Crystal & System & Method & Remark & Adsorption energy (negative if bound) [eV] \\
\hline
TiI4 adsorbed on Al-terminated Al3Ti(110) precovered with 6.4 I per nm² & 1.4 nm² cell & rev-vdW-DF2 & this method missed its lab check on clean surfaces; the layer has a lower arrangement that the search missed & -0.60 \\
SiH3(NMe2) adsorbed on bare anatase TiO2(001) & associative (non-dissociative) adsorption at 0.78 nm⁻² & ωB97M-V//r2SCAN+rVV10 & not checked against measurements; the real surface's reconstruction is left out; the surface is metastable, as it has a lower form & -2.26 \\
SiH2(NHtBu)2 adsorbed on α-cristobalite SiO2(101) with 4.9 F per nm² & associative (non-dissociative) adsorption at 0.61 nm⁻² & rev-vdW-DF2//r2SCAN+rVV10 & not checked against measurements & -0.51 \\
hydroxylated wurtzite ZnO(0001) (5.6 bridging OH per nm²) with adsorbed WCl5 & associative (non-dissociative) adsorption at 0.92 nm⁻² & ωB97M-V//r2SCAN+rVV10 & not checked against measurements; the slab has an unscreened polarization field; at best metastable, as a reacted form is lower in r2SCAN+rVV10; a bond of the surface opens & -4.82 \\